Computed values

Formula  Symmetry  System  Functional  Remark  Result
RbB2F7  #4  -  r2SCAN+rVV10  without LO-TO splitting  ω_max(Γ) 1311 cm⁻¹
NiTh2As2Po4  #38  -  r2SCAN+rVV10, from the optical spectrum  -  Drude plasma frequency 6.01 eV
PtCsI5  #12  temperature: 300  Boltzmann equation in r2SCAN+rVV10  -  orientation-averaged phonon thermal conductivity at 300 K from r²SCAN Boltzmann transport calculations 0.35 W/mK
ScZrRhPd  F-43m  -  r²SCAN  -  E_form -0.8 eV/atom
VBiSr2O6  #36  -  r²SCAN  -  E_form -2.7 eV/atom
HgMg2F6  #162  -  Boltzmann equation in r2SCAN  -  fractional contribution of intermode tunnelling to κph at T = 300 K from the phonon Boltzmann equation in r2SCAN 8 %; average lattice thermal conductivity at 300 K (r2SCAN) 4.5 W/mK; highest-to-lowest directional ratio of lattice thermal conductivity κl at 300 K obtained by solving the BTE with r2SCAN force constants 1.28; r2SCAN BTE phonon thermal conductivity κph in the direction of poorest heat conduction at 300 K 3.79 W/mK; mean phonon Γ/ω (r2SCAN, 300 K) 2.7 %
ReTeS  F-43m  -  TASK  -  computed band gap Eg 0.4 eV
HgF2 (mercuric fluoride)  #62  -  r2SCAN+D4  -  total magnetic moment per atom 0.0 μ_B/atom